When a neutral selenium-site vacancy (V_Se) (site 2 of 2) in Zn6S3Se2Te (space group P3m1) (36-atom cell, from the pure elements) is calculated with DFT-PBEsol, the energy of formation is 3.54 eV.

When a neutral Si vacancy (next to 1 Mo, 2 Nb, 5 Si and 2 W) in NbWMo2Si8 (space group I4/mmm) (24-atom cell, from the pure elements) is calculated with PET-MAD-S 1.6 (machine-learned potential), the energy of formation is 2.34 eV.

We ran DFT (r2SCAN) on a neutral zinc-site vacancy (V_Zn) in intermetallic Sc2Zn3Al (space group P63/mmc) (36-atom cell, from the pure elements) and found that its energy of formation is 1.74 eV.

When a neutral nitrogen-site vacancy (V_N) (site 2 of 2) in Hf8C3N3S2 (space group P-3m1) (48-atom cell, from the pure elements) is calculated with r²SCAN+D3(BJ), the energy of formation is 3.66 eV.

We ran DFT-PBEsol on a neutral selenium-site vacancy (V_Se) (site 2 of 3) in Ga4Se3Te3 (space group Cm) (30-atom cell, from the pure elements) and found that its energy of formation is 1.98 eV.

When neutral carbon at an interstitial site (C_i) in lanthanum gold arsenide (LaAuAs) (space group P3m1) (27-atom cell, from the pure elements) is calculated with DFT (r2SCAN), the energy of formation is 2.17 eV.

When a neutral germanium-on-aluminum antisite (Ge_Al) (4-fold site) in lanthanum silver aluminum germanide (LaAgAl4Ge2) (space group R-3m) (32-atom cell, from the pure elements) is calculated with hybrid DFT (HSE06) (remark: doubtful: it includes the strain energy of another functional's geometry), the energy of formation is 1.15 eV.

When a neutral indium-on-gold antisite (In_Au) (site 2 of 3) in intermetallic Au5In (space group P2/m) (36-atom cell, Au-rich) is calculated with r²SCAN+D4, the energy of formation is 0.21 eV.

We ran hybrid DFT (HSE06) on a neutral yttrium-on-vanadium antisite (Y_V) in scheelite-type YVO4 (space group I41/a) (24-atom cell, from the pure elements) (remark: doubtful: it includes the strain energy of another functional's geometry) and found that its energy of formation is 3.74 eV.

When a neutral barium-site vacancy (V_Ba) in Ba2H3I (space group P-3m1) (24-atom cell, from the pure elements) is calculated with SevenNet-l3i5 (machine-learned potential), the energy of formation is 3.41 eV.

We ran optB88-vdW on a neutral hafnium-site vacancy (V_Hf) (next to 5 Co, 7 Cr and 4 Hf) in intermetallic HfCrCo (space group Amm2) (36-atom cell, from the pure elements) (remark: doubtful: it includes the strain energy of another functional's geometry) and found that its energy of formation is 3.05 eV.

When a neutral tin self-interstitial (Sn_i) in Mg4SnSiO8 (space group P3m1) (42-atom cell, from the pure elements) is calculated with DFT (r2SCAN), the energy of formation is 3.58 eV.

We ran DFT-PBEsol on a neutral selenium-site vacancy (V_Se) (site 2 of 3) in tin selenide (Sn2Se3) (space group Cc) (30-atom cell, Se-rich) and found that its energy of formation is 0.70 eV.

We ran hybrid DFT (HSE06) on a neutral silver-on-gold antisite (Ag_Au) (next to 2 Ag, 7 Au and 2 Ge) in gold silver germanide (Au6Ag2Ge) (space group Cmmm) (27-atom cell, from the pure elements) (remark: doubtful: it includes the strain energy of another functional's geometry) and found that its energy of formation is -0.12 eV.

When a neutral selenium-on-nickel antisite (Se_Ni) in a sheet of nickel selenide (NiSe2) (36-atom cell, Se-rich) is calculated with MACE-MPA-0 (machine-learned potential), the energy of formation is 0.53 eV.

When a neutral silver-site vacancy (V_Ag) in intermetallic AgCu2Al4 (space group R-3m) (28-atom cell, from the pure elements) is calculated with SevenNet-0 (machine-learned potential), the energy of formation is 0.88 eV.

When a neutral zinc-site vacancy (V_Zn) in intermetallic TaFe4Zn (space group F-43m) (24-atom cell, from the pure elements) is calculated with r²SCAN+rVV10, the energy of formation is 3.13 eV.

We ran MACE-MPA-0 (machine-learned potential) on a neutral indium-on-gallium antisite (In_Ga) in In3GaTeS3 (space group Pm) (32-atom cell, from the pure elements) (remark: doubtful: it relaxed to a cell whose proportions differ from the given one's by over 8%) and found that its energy of formation is 0.02 eV.

We ran DFT (r2SCAN) on a neutral Al vacancy (site 3 of 4) in In2Al4N3P3 (space group P3m1) (48-atom cell, from the pure elements) and found that its energy of formation is 5.17 eV.

We ran DFT (r2SCAN) on a neutral O interstitial in LaTaN2O (space group Pbcm) (40-atom cell, from the pure elements) and found that its energy of formation is -0.25 eV.

We ran DFT (LDA) on a neutral oxygen-site vacancy (V_O) (site 1 of 2) in kononovite (NaMgSO4F) (32-atom cell, from the pure elements) and found that its energy of formation is 3.63 eV.

We ran AM05 on a neutral Al-on-As antisite (site 2 of 3) in InAl5N3As3 (space group Cm) (36-atom cell, from the pure elements) (remark: doubtful: it includes the strain energy of another functional's geometry) and found that its energy of formation is 2.34 eV.

When a neutral H interstitial in Cd2Zn2SSe3 (space group P3m1) (32-atom cell, from the pure elements) is calculated with r²SCAN+D3(BJ)-ATM, the energy of formation is 2.35 eV.

When a neutral silver self-interstitial (Ag_i) in intermetallic Ba2MgAg3Zn4 (space group P-4m2) (30-atom cell, from the pure elements) is calculated with PET-MAD-S 1.6 (machine-learned potential), the energy of formation is 0.49 eV.